Simulation summary

Within PET-OMat-S (machine-learned potential), Li<sub>3</sub>NbS<sub>3</sub>Se (space group R3m) is found to have an enthalpy of formation of -1.12 eV atom⁻¹.
Within DFT-LDA, KAsN<sub>2</sub> (space group Fd-3m) is found to have an enthalpy of formation of 0.16 eV atom⁻¹.
Within DFT (PBEsol), TiAlV<sub>2</sub>Pd<sub>12</sub> (space group I4/mmm) is found to have an enthalpy of formation of -0.46 eV atom⁻¹.
Within r2SCAN meta-GGA, AuAlSe<sub>2</sub> (space group I-42d) is found to have a hole eff. mass (directional harmonic avg.) of 0.239 m0.
Ti<sub>4</sub>CoAl<sub>3</sub> (space group Cm) (-0.5% biaxial strain in the (001) plane) was studied in PET-OMat-S (machine-learned potential), where its cell volume per atom equals 15.5 Å3/atom.
Hf<sub>2</sub>Zr<sub>2</sub>TiS<sub>10</sub> (space group R3m) was studied in DFT (PBEsol), where its cell volume per atom equals 17.8 Å3/atom.
Within DFT (PBEsol), Rb<sub>3</sub>NbO<sub>4</sub> (space group I-42m) (+3% biaxial strain in the (100) plane) (remark: doubtful) is found to have a hole eff. mass (directional harmonic avg.) of 3.510 m0.
Nb2Ti3Cu4 (space group P-3m1) was studied in SevenNet-l3i5 (machine-learned potential) (remark: without LO-TO splitting), where its highest Γ-point phonon frequency equals 211 cm⁻¹.
W<sub>3</sub>Zn<sub>3</sub>O<sub>8</sub> (space group R-3m) was studied in r2SCAN meta-GGA, where its cell volume per atom equals 10.9 Å3/atom.
Ba<sub>2</sub>ZnP<sub>2</sub> (space group Cmc2<sub>1</sub>) was studied in PET-OMAD-S (machine-learned potential) (remark: without LO-TO splitting), where its highest Γ-point phonon frequency equals 280 cm⁻¹.
WTiSi<sub>3</sub>C<sub>5</sub> (space group P3m1) was studied in GAM (remark: doubtful: it includes the strain energy of another functional's geometry), where its enthalpy of formation equals 0.40 eV atom⁻¹.
PbMgSe2 (space group P4/mmm) was studied in r2SCAN meta-GGA, where its mass density equals 6.306 g/cm3, its average distance from each atom to its closest neighbor equals 2.947 Å, its lattice parameter a equals 4.172 Å, its lattice parameter c equals 5.893 Å and its mean distance between the magnesium site and the 6 closest atoms equals 2.949 Å.
CeCoGeH (space group P4/nmm) (-2.4% biaxial strain in the (110) plane) was studied in DFT-LDA (remark: doubtful: the average over energy may be far from the value at the Fermi level itself, and can even change the other way), where its electronic density of states near the Fermi level (within about 0.2 eV) equals 1.278 states/eV per atom.
Within MACE-MPA-0 (machine-learned potential), FeNiAl<sub>2</sub> (space group P4/mmm) is found to have a wavenumber of the lowest-lying optical phonon at the Brillouin zone centre (negative if imaginary) of 169.4 cm⁻¹.
Ru2Ni3Al3Si2 (space group Amm2) (+1% biaxial strain in the (001) plane) was studied in HISS, where its electronic density of states near the Fermi level (within about 0.2 eV) equals 0.170 states/eV per atom, its strain energy equals 3.195 meV/atom and its direction-averaged in-plane stress σ<sub>ip</sub> (positive for tension) equals 4.256 GPa.
GeC (space group P3m1) was studied in WC, where its electronic density of states near the Fermi level (within about 0.2 eV) equals 0.193 states/eV per atom.
Within HSE06 hybrid DFT, RuAuF6 (space group R-3) is found to have a calculated band gap E<sub>g</sub> of 0.62 eV.
Ge<sub>2</sub>SnSe<sub>2</sub>Te<sub>2</sub> (space group C2/m) was studied in vdW-DF-cx, where its cell volume per atom equals 27.6 Å3/atom.
Ta<sub>4</sub>V (space group I4/m) was studied in r2SCAN meta-GGA, where its electronic density of states near the Fermi level (within about 0.2 eV) equals 1.382 states/eV per atom.
BaSe<sub>2</sub>Mo<sub>2</sub>O<sub>11</sub> (space group Cmc2<sub>1</sub>) was studied in HSE06@PBE, where its calculated band gap E<sub>g</sub> equals 4.24 eV.
Within DFT (PBEsol), Sc3AsSeS (space group Imm2) (-1.5% biaxial strain in the (001) plane, other dimensions held) is found to have an electronic density of states near the Fermi level (within about 0.2 eV) of 0.425 states/eV per atom, a strain energy of 6.220 meV/atom and a direction-averaged in-plane stress σ<sub>ip</sub> (positive for tension) of -3.711 GPa.
NbW<sub>2</sub> (space group Fd-3m) (on the lattice of ZrW2) was studied in PET-OMAD-S (machine-learned potential), where its G<sub>VRH</sub> equals 77.06 GPa, its E<sub>VRH</sub> equals 205.1 GPa, its elastic tensor component C<sub>11</sub> equals 288.7 GPa, its elastic tensor component C<sub>12</sub> equals 158.4 GPa, its elastic tensor component C<sub>44</sub> equals 86.22 GPa and its Poisson's ratio ν<sub>H</sub> in the Hill approximation equals 0.331.
Within DFT (PBEsol), lithium hexafluoroplumbate (space group R3) is found to have a static dielectric constant of 6.9.
Na<sub>4</sub>MgSi<sub>2</sub>Se<sub>6</sub> (space group C2) (-1% uniaxial strain along [100]) was studied in PET-OMat-S (machine-learned potential), where its strain energy equals 0.395 meV/atom and its σ (uniaxial, tension positive) equals -0.525 GPa.